DFT results

Calculations on ordered AuBr0.25Cl0.75 [Imm2] with DFT-HSE06 (remark: doubtful: it includes the strain energy of another functional's geometry) yield an AuCl–AuBr mixing energy (I41/amd endmembers as reference) of 0.340 meV/atom.
Calculations on Au2BrCl [I-4m2] with r²SCAN+D3(BJ) (remark: doubtful: it includes the strain energy of another functional's geometry) yield an AuCl–AuBr mixing energy (I41/amd endmembers as reference) of -0.166 meV/atom.